Calculations on CF₂ adsorbed on the α-cristobalite SiO₂ (101) surface (4.9 single silanols nm⁻²) (coverage 0.61 per nm², reacted: CHOF2 (with OH from the surface, on Si)) with r2SCAN+rVV10 (remark: this method missed its lab check; other products may be lower) yield a reactive adsorption energy from the gas (negative if exothermic) of -1.65 eV.
With rev-vdW-DF2, we obtain for HfCp2Me2 adsorbed on bare θ-TaN(0001), ending in Ta (coverage 1.12 per nm², reacted: split into HfC11H13 (on Ta) and CH3 (on Ta), 2 Hf-C bonds opened and 1 Hf-H bond formed) (remark: the same calculation in r2SCAN+rVV10 missed its lab check; the surface is metastable, as it has a lower form; other products may be lower) a reactive adsorption energy from the gas (negative if exothermic) of -4.56 eV.
Calculations on amorphous HfO₂ bearing 6.7 OH per nm², with adsorbed SiI₄ (coverage 0.84 per nm², reacted: split into SiI3 (on O) and I (on Hf), 1 I-Si bond opened) with rev-vdW-DF2//r2SCAN+rVV10 (remark: not checked against measurements; one small patch, and a learned potential made the glass; other products may be lower) yield a reactive adsorption energy from the gas (negative if exothermic) of -1.95 eV.
With ωB97M-V//r2SCAN+rVV10, we obtain for ClF3 adsorbed on bare monoclinic ZrO2(-111) (coverage 0.75 per nm², reacted: split into FCl (on O and Zr) and 2 × F (on Zr), 2 Cl-F bonds opened) (remark: not checked against measurements; other products may be lower) a reactive adsorption energy from the gas (negative if exothermic) of -4.37 eV.
Calculations on hexafluoroacetylacetone (enol) adsorbed on Si(100)-(2×1), with one OH and one H on each dimer, and every OH on the same side of the row (coverage 0.85 per nm², reacted: 1 of its O on 1 Si, 1 of its C on 1 Si, inserted into a surface bond, and in the adsorbate 1 O-H bond opened and 1 O-H bond formed, and in the surface 1 Si-Si bond opened) with HSE06-D3//r2SCAN+rVV10 (remark: not checked against measurements; other products may be lower) yield a reactive adsorption energy from the gas (negative if exothermic) of -1.45 eV.
With rev-vdW-DF2//r2SCAN+rVV10, we obtain for HF adsorption on fluorinated bixbyite In₂O₃(111), bridging F coverage 3.4 nm⁻² (coverage 0.56 per nm², reacted: split into F (on In) and H (on O), 1 F-H bond opened) (remark: not checked against measurements; other products may be lower) a reactive adsorption energy from the gas (negative if exothermic) of -0.90 eV.
With optB88-vdW, we obtain for SiI₄/C54-TiSi₂(001), clean surface (coverage 0.64 per nm², reacted: split into Si (on Si and Ti) and 4 × I (on Ti), 4 I-Si bonds opened) (remark: not checked against measurements; the thin slab distorts; the surface is metastable, as it has a lower form; other products may be lower) a reactive adsorption energy from the gas (negative if exothermic) of -6.47 eV.
With rev-vdW-DF2, we obtain for Si(nPr)Cl3 adsorbed on bare Ru(0001) (coverage 0.99 per nm², reacted: split into SiC3H7Cl2 (on Ru) and Cl (on Ru), 1 Si-Cl bond opened) (remark: the same calculation in r2SCAN+rVV10 missed its lab check; other products may be lower) a reactive adsorption energy from the gas (negative if exothermic) of -3.01 eV.
Calculations on HCOOH on clean RuAl(110) (coverage 1.00 per nm², reacted: split into CHO2 (on Al and Ru) and H (on Ru), 1 C-H bond opened) with rev-vdW-DF2 (remark: the same calculation in r2SCAN+rVV10 missed its lab check; other products may be lower) yield a reactive adsorption energy from the gas (negative if exothermic) of -1.70 eV.
Calculations on AlCl3 adsorbed on hydroxylated β-Ga2O3(010), with 5.8 terminal OH and 5.8 bridging OH per nm² (coverage 0.73 per nm², reacted: split into AlCl2 (on O) and Cl (on Ga), 1 Al-Cl bond opened) with ωB97M-V//r2SCAN+rVV10 (remark: not checked against measurements; counts from the monomer, though the vapour can be largely dimers; other products may be lower) yield a reactive adsorption energy from the gas (negative if exothermic) of -3.15 eV.
With r2SCAN+rVV10, we obtain for MoO₂Cl₂ on clean AlN(101̄0) (coverage 1.08 per nm², reacted: split into MoO2Cl (on Al and N) and Cl (on Al), 1 Mo-Cl bond opened) (remark: not checked against measurements; other products may be lower) a reactive adsorption energy from the gas (negative if exothermic) of -4.87 eV.
Calculations on butanal adsorbed on amorphous Si3N4 with 4.3 NH2 and 4.3 NH per nm² (coverage 0.86 per nm², reacted: its O on 1 Si, 1 of its C on 1 N, inserted into a surface bond, and in the surface 1 Si-N bond opened) with HSE06-D3//r2SCAN+rVV10 (remark: not checked against measurements; one small patch, and a learned potential made the glass; the surface is metastable, as it has a lower form; other products may be lower) yield a reactive adsorption energy from the gas (negative if exothermic) of -1.68 eV.